Calculated properties

DFT (LDA) gives BiGa3Te6 (space group R3m) a DOS within ~0.2 eV of EF of 0.384 states/eV per atom.

HLE17 gives Hg2SnTe5Zn2 (space group R3m) a harmonic mean of the directional hole effective masses of 0.282 m0.

PBEsol+D3 predicts that LiNO2 (space group Amm2) has a volume of 11.8 Å3/atom.

revTPSS predicts that SrPbFeNbO6 (space group F-43m) (remark: not the ground state) has a max. atomic spin moment ms of 4.026 μ_B.